compound, symmetry, case, method, result
A15 W3Si, Pm-3n, -, r2SCAN meta-GGA, average Bader volume of W 15.2 Å3; average Bader volume of Si 13.8 Å3
Ca3Na2Br6Cl2, R-3m, -, r2SCAN+rVV10, n-type DOS effective mass 0.40 m_e; 300 K effective density of conduction-band states N_C 6.3e+18 per cm³; energy offset of the second conduction band from the first 0.10 eV; hole eff. mass 3.7 m_e; valence-band density-of-states effective mass 7.6 m_e; N_V (300 K) 5.3e+20 per cm³
RuAgTlF6, C2, Mössbauer hyperfine parameters of 99Ru, r2SCAN meta-GGA, isomer shift (IS) at the Ru site relative to Ru metal -0.35 mm/s; Ru quadrupole interaction eQV_zz 1.86 mm/s; EFG V_zz (Ru) 24.0 ×10²¹ V/m²; EFG asymmetry parameter η at the Ru site 0.14
Pt2YCa, Amm2, -, r2SCAN meta-GGA, number of electrons in occupied 4d states per Y atom 1.9; centroid of the occupied Y 4d PDOS (E_F = 0) -2.88 eV; number of electrons in occupied 5d states per Pt atom 9.3; centroid of the occupied Pt 5d PDOS (E_F = 0) -3.16 eV
Zn5IrZr6, Cmmm, -, r2SCAN meta-GGA, elastic tensor component C11 207 GPa; elastic tensor component C12 61.3 GPa; elastic tensor component C13 109 GPa; elastic tensor component C22 208 GPa; elastic tensor component C23 110 GPa; elastic tensor component C33 160 GPa
FrAgO, I4/mmm, -, r2SCAN+rVV10, n-type DOS effective mass 0.60 m_e; 300 K effective density of conduction-band states N_C 1.2e+19 per cm³; energy offset of the second conduction band from the first 0.21 eV; hole eff. mass 2.2 m_e; valence-band density-of-states effective mass 2.7 m_e; N_V (300 K) 1.1e+20 per cm³
Sr2Cs3Cl7, I4/mmm, -, r2SCAN+rVV10, average Bader volume of Cs 41.7 Å3; average Bader volume of Sr 17.6 Å3; average Bader volume of Cl 37.9 Å3
MnAgZn3, Cmcm, -, r2SCAN meta-GGA, EFG V_zz (Mn) -3.16 ×10²¹ V/m²; EFG asymmetry parameter η at the Mn site 0.27; absolute value of eQV_zz/h at the manganese nucleus 25.2 MHz; highest nuclear quadrupole resonance frequency of manganese 7.45 MHz; EFG V_zz (Ag) -3.72 ×10²¹ V/m²; EFG asymmetry parameter η at the Ag site 0.00
Pu4CaO12, C2/m, -, r2SCAN+U, heat of formation -2.81 eV per atom
In2La2Ba, P4/mbm, -, r2SCAN meta-GGA, net magnetization 0.07 μ_B/atom
Ag2BaGeSeS3, P1, -, r2SCAN+rVV10, m_h at 22° to the (001) plane normal 0.36 m_e; m*_h (23° off [1−10]) 0.41 m_e; m*_h (12° off [110]) 0.74 m_e
Ba2As2Se5, P2_1, -, r2SCAN+rVV10, shear elastic modulus 16.2 GPa; Young's modulus 41.0 GPa; Poisson's ratio (μ) 0.27; mass per unit volume 5.19 g/cc; bulk modulus B 29.7 GPa; elastic anisotropy index Aᵁ 0.51